With DFT-r2SCAN, we obtain for Zr6B2CS3 [C2/m] a real part of the dielectric constant at a wavelength of 633 nm of 9.4 and an imaginary permittivity ε″ at 633 nm of 8.5.
Calculations on LaIr$_5$ [P6/mmm] with DFT-r2SCAN yield a real part of the dielectric constant at a wavelength of 633 nm of -14 and an imaginary permittivity ε″ at 633 nm of 22.
With r2SCAN+rVV10, we obtain for La8Sb4AsTe3 [R-3m] a real part of the dielectric constant at a wavelength of 633 nm of 9.4 and an imaginary permittivity ε″ at 633 nm of 5.8.
Calculations on Hf$_2$Ni$_3$Zn$_2$ [R$\bar{3}$m] with DFT-r2SCAN yield a real part of the dielectric constant at a wavelength of 633 nm of 0.59 and an imaginary permittivity ε″ at 633 nm of 21.
Calculations on BaCu4SbAs2 [P4/mmm] with DFT-r2SCAN yield a real part of the dielectric constant at a wavelength of 633 nm of -1.7 and an imaginary permittivity ε″ at 633 nm of 7.1.
Calculations on Y$_3$Pd$_{12}$Bi [P4/mmm] with DFT-r2SCAN yield a real part of the dielectric constant at a wavelength of 633 nm of 9.7 and an imaginary permittivity ε″ at 633 nm of 20.
Calculations on LaPt2Ga2 [I4/mmm] with DFT-r2SCAN yield a real part of the dielectric constant at a wavelength of 633 nm of -4.5 and an imaginary permittivity ε″ at 633 nm of 7.8.
Calculations on Lu$_2$CoB$_6$ [Pbam] with DFT-r2SCAN yield a real part of the dielectric constant at a wavelength of 633 nm of 6.8 and an imaginary permittivity ε″ at 633 nm of 16.
With r2SCAN+rVV10, we obtain for Rb$_5$CeO$_4$ [Cmmm] a real part of the dielectric constant at a wavelength of 633 nm of 2.1 and an imaginary permittivity ε″ at 633 nm of 0.26.
With DFT-r2SCAN, we obtain for V$_6$PtGe [Pm$\bar{3}$] a real part of the dielectric constant at a wavelength of 633 nm of -9.6 and an imaginary permittivity ε″ at 633 nm of 38.
With DFT-r2SCAN, we obtain for Ba2Rh12Si7 [P-6] a real part of the dielectric constant at a wavelength of 633 nm of -0.69 and an imaginary permittivity ε″ at 633 nm of 23.
Calculations on Ag$_2$AuZn$_7$ [Cm] with DFT-r2SCAN yield a real part of the dielectric constant at a wavelength of 633 nm of -16 and an imaginary permittivity ε″ at 633 nm of 21.
Calculations on ZrCu$_3$Zn$_9$ [C2/m] with DFT-r2SCAN yield a real part of the dielectric constant at a wavelength of 633 nm of -6.9 and an imaginary permittivity ε″ at 633 nm of 16.
Calculations on TaNiS$_3$ [P2$_1$/m] with r2SCAN+rVV10 yield a real part of the dielectric constant at a wavelength of 633 nm of 7.0 and an imaginary permittivity ε″ at 633 nm of 7.8.
With DFT-r2SCAN, we obtain for CaNiGeH [P4/nmm] a real part of the dielectric constant at a wavelength of 633 nm of -2.4 and an imaginary permittivity ε″ at 633 nm of 10.
Calculations on Ca$_2$IrZn [R3m] with r2SCAN+rVV10 yield a real part of the dielectric constant at a wavelength of 633 nm of -2.7 and an imaginary permittivity ε″ at 633 nm of 14.
With DFT-r2SCAN, we obtain for La$_2$Ga$_3$Sn$_3$ [Pmmm] a real part of the dielectric constant at a wavelength of 633 nm of -19 and an imaginary permittivity ε″ at 633 nm of 26.
Calculations on Y$_2$Ni$_3$Cu [P6$_3$/mmc] with DFT-r2SCAN yield a real part of the dielectric constant at a wavelength of 633 nm of -8.3 and an imaginary permittivity ε″ at 633 nm of 27.
Calculations on SrAuSn$_4$ [Cmcm] with DFT-r2SCAN yield a real part of the dielectric constant at a wavelength of 633 nm of -6.7 and an imaginary permittivity ε″ at 633 nm of 27.
Calculations on YZrFe$_8$B$_2$ [P6/mmm] with DFT-r2SCAN yield a real part of the dielectric constant at a wavelength of 633 nm of -0.74 and an imaginary permittivity ε″ at 633 nm of 25.
With DFT-r2SCAN, we obtain for ScGe2 [I41/amd] a real part of the dielectric constant at a wavelength of 633 nm of -4.2 and an imaginary permittivity ε″ at 633 nm of 19.
With DFT-r2SCAN, we obtain for Ti$_2$RhIr [Cmmm] a real part of the dielectric constant at a wavelength of 633 nm of 4.0 and an imaginary permittivity ε″ at 633 nm of 26.
With r2SCAN+rVV10, we obtain for NiSeS [P3m1] a real part of the dielectric constant at a wavelength of 633 nm of -4.3 and an imaginary permittivity ε″ at 633 nm of 25.
With DFT-r2SCAN, we obtain for Hf3C2N [Immm] a real part of the dielectric constant at a wavelength of 633 nm of 1.6 and an imaginary permittivity ε″ at 633 nm of 5.2.